- aqueous [AsO(C$_{2}$H$_{4}$NO$_{2}$)$_{2}$(OH)$_{2}$]⁻ ion, trigonal bipyramidal, singlet, ligand bound by 2 amine N; ligand, in any protonation state: glycinate: B3LYP-D4/C-PCM with 12 explicit outer waters mean bond length from As to the ligand's amine N 2.050 Å, mean bond length from As to oxo 1.679 Å, mean bond length from As to hydroxide 1.744 Å, number of hydrogen bonds donated to the outer waters 2, number of hydrogen bonds accepted from the outer waters 7